ScGa2AlSe6 (space group Cm, No. 8), pressure: 3 GPa / GLLB-SC / electron effective mass: 0.36 m₀
HfTiW2Si4 (space group Pm) / PBEsol / mass density: 9.870 g cm⁻³ / ⟨dNN⟩: 2.534 Å / lattice parameter along the a axis: 4.867 Å / b-axis length: 4.010 Å / unit-cell edge length c: 6.090 Å / conventional unit cell angle β: 90.86 degrees
Zn2GeSiN4 (space group Pc, No. 7), biaxial ε∥ = -3%, (010) plane / PET-MAD-S 1.6 (machine-learned potential) / average volume per atom: 10.4 Å³ per atom
SnSSe (space group Cc, No. 9) / PBEsol (remark: doubtful) / direction-averaged hole mass mh (harmonic mean): 0.431 m₀
HgZnS2 (space group P3m1), +1.5% uniaxial strain along [11-20] / Stillinger-Weber (force field) / strain energy per atom: 1.344 meV/atom / applied uniaxial stress (σ > 0 for tension): 1.274 GPa
Cd2ZnTe3 (space group Imm2, No. 44), -0.75% uniaxial strain parallel to [001] / PBEsol / lattice parameter along the a axis: 4.489 Å / b-axis length: 13.49 Å / unit-cell edge length c: 6.316 Å / mass density: 5.842 g cm⁻³ / ⟨dNN⟩: 2.688 Å / shortest Zn–X distance (X in the first shell): 2.625 Å
lithium indium oxide (space group P4/mmm, No. 123), pressure: 20 GPa / rev-vdW-DF2 (remark: without LO-TO splitting) / highest optical phonon frequency at Γ: 775 cm⁻¹
Ta3Ru5B2 (space group P4/mbm), -3.6% uniaxial strain along [110] / PBE / average strain perpendicular to the loading direction: 1.051 %
zinc-blende GaSb (space group F-43m), +0.8% uniaxial strain along [001] / PBEsol / average volume per atom: 28.6 Å³ per atom
NaNiSi2O6 (space group C222, No. 21) / PBE+U / maximum spin magnetic moment on a single atom: 2.150 Bohr magnetons
CrFeCuIn (space group P4mm, No. 99), pressure: 4 GPa / PBEsol (remark: not the ground state) / lattice parameter along the a axis: 3.094 Å / unit-cell edge length c: 5.689 Å / mass density: 8.729 g cm⁻³ / ⟨dNN⟩: 2.523 Å / shortest Cu–X distance (X in the first shell): 2.501 Å / distance from copper to the furthest atom in its first coordination sphere: 3.094 Å
ZnPbO2 (space group P4mm, No. 99) / LDA (remark: doubtful: it includes the strain energy of another functional's geometry) / heat of formation: -1.17 eV atom⁻¹
Pt2CuAl (space group P4/mmm, No. 123), +1.2% uniaxial strain parallel to [001] / PBEsol (remark: without LO-TO splitting) / highest optical phonon frequency at Γ: 261 cm⁻¹
Ge2ZrSnO6 (space group P4/mmm, No. 123) / PBE / heat of formation: -1.55 eV atom⁻¹
Zn2Si2S3Te3 (space group C2/m), +4.5% shear strain between [001] and [010] / PBEsol / theoretical band gap Eg: 0.00 eV
Sr2ZrGeO6 (space group Fm-3m, No. 225) / r2SCAN / mass density: 5.784 g cm⁻³ / ⟨dNN⟩: 2.096 Å / lattice parameter along the a axis: 7.935 Å / mean bond length between the Ge site and its 6 nearest neighbours: 1.897 Å